DFT results

intermetallic LuHfMnNi₂ (space group #59), 2 + 2 superlattice by N12 (remark: doubtful: it relaxed to a cell whose proportions differ from the given one's by over 8%) -> cell volume per atom 15.8 Å^3/atom
Al₂InNAsP (space group #6), 1 + 1 superlattice by DFT (r2SCAN) -> cell volume per atom 19.4 Å^3/atom
BaCuAs (barium copper arsenide) (space group #194) by rev-vdW-DF2 (remark: doubtful: it includes the strain energy of another functional's geometry) -> E_f -0.81 eV/atom
Sn₂Ge₂SeSTe₂ (space group #7), 2 + 2 superlattice by hybrid DFT (HSE06) -> calculated electronic band gap 0.70 eV
Ba3Ca3S5 (space group Cm), 1 + 1 superlattice by DFT (r2SCAN) -> density ρ 3.438 g/cm^3, mean NN distance 2.956 Å, lattice parameter a 7.407 Å, lattice constant b 12.83 Å, cell length c 7.461 Å, β (conventional cell) 109.3 degrees
RbAlS2 (space group Ama2) by PET-OMat-S (machine-learned potential) -> cell volume per atom 32.9 Å^3/atom
Ca6S5 (space group C2/m) by PET-OMAD-S (machine-learned potential) -> bulk modulus 51 GPa
intermetallic TaTiCo₂ (space group #47), 3 + 3 superlattice by MACE-MPA-0 (machine-learned potential) -> E_f -0.24 eV/atom
Cu₂BeSiS₄ (space group #38) by rMS-RPBEl -> orientationally averaged effective hole mass (harmonic average) 0.615 m_0
MgCaSbI, two-dimensional (2D) nanosheet by HSE06+BSE -> binding energy of the lowest zero-momentum exciton 0.463 eV
NbK₂Cl₂Br₄ (space group #12) by DFT-PBEsol -> cell volume per atom 29.1 Å^3/atom
IrSnSe (iridium tin selenide) (space group #14) by AM05 (remark: doubtful: it includes the strain energy of another functional's geometry) -> E_f -0.42 eV/atom
TaNbB4 (space group P6/mmm), 1 + 1 superlattice by WC -> density of electronic states g(E) within roughly 0.4 eV on either side of the Fermi level 0.328 states/eV per atom
AgCu₂Br₄ (silver copper bromide) (space group #111) by GFN1-xTB (tight binding) -> density of electronic states g(E) within roughly 0.4 eV on either side of the Fermi level 2.305 states/eV per atom
La2TaNbO8 (space group Cm), 2 + 2 superlattice by DFT (r2SCAN) -> mean nearest-neighbour (NN) distance of tantalum for a coordination number of 6 1.991 Å, mean nearest-neighbour (NN) distance of niobium for a coordination number of 6 1.992 Å
RhNi3 (space group I4/mmm) by DFT-PBEsol -> density of electronic states g(E) within roughly 0.4 eV on either side of the Fermi level 1.565 states/eV per atom, spin polarisation near the Fermi level -28.42 %, largest atomic spin magnetic moment 0.696 μ_B
PtNiGe (platinum nickel germanide) (space group #129) by PET-OMat-S (machine-learned potential) -> G_VRH 28.87 GPa, VRH-averaged elastic modulus E 82.27 GPa, elastic tensor component C11 215.6 GPa, elastic tensor component C12 167.2 GPa, elastic tensor component C13 149.0 GPa, elastic tensor component C33 296.7 GPa
Al₂SeSBrCl (space group #6), 2 + 2 superlattice by HSE06+D3 -> E_onset (α = 10 μm⁻¹) 5.419 eV, spectral reflectance at 589 nm 11.22 %, index of refraction n for 589 nm light 2.007, k at 589 nm 0.000, index of refraction n for 193 nm light 2.952, k at 193 nm 0.792
intermetallic Nb₂Fe (space group #139) by hybrid DFT (HSE06) -> density of electronic states g(E) within roughly 0.4 eV on either side of the Fermi level 0.499 states/eV per atom, spin polarisation near the Fermi level 15.73 %, largest atomic spin magnetic moment 2.509 μ_B
ZrSnS4 (space group C2/m) by rev-vdW-DF2 -> cell volume per atom 22.9 Å^3/atom
HfTiTe₄ (hafnium titanium telluride) (space group #10) by HSE06+D3(BJ) -> density of electronic states g(E) within roughly 0.4 eV on either side of the Fermi level 0.246 states/eV per atom
Ca₄AgAuO₆ (calcium silver gold oxide) (space group #12), 1 + 1 superlattice by SevenNet-l3i5 (machine-learned potential) -> G_VRH 40.45 GPa, VRH-averaged elastic modulus E 103.9 GPa, ν_VRH 0.284, polycrystalline longitudinal sound velocity 4.968 km s⁻¹, v_t (polycrystal) 2.727 km s⁻¹, θ_D^el 373.1 K
FeWP₂ (iron tungsten phosphide) (space group #194) by PET-OMat-S (machine-learned potential) -> E_f -0.45 eV/atom
intermetallic MnCr (space group #221), 1 + 1 superlattice by DFT-PBEsol -> calculated electronic band gap 0.00 eV